First-principles data

When A15 IrNb3 is calculated with PW91, the formation energy from the elements is -0.4 eV/atom. We ran r2SCAN+rVV10 on orthorhombic KCNS(010) (6.6 Å film) and found that its specific surface energy is 0.3 J/m².